Task: estimate the DFT (r2SCAN) result for Lu3ScGa2Al2O12 in R3 (remark: doubtful: the cell and its end members may not have kept one structure).
Answer: ΔH_mix relative to Lu2GaAlO6 (R3) and Sc2GaAlO6 (R3) 5.585 meV/atom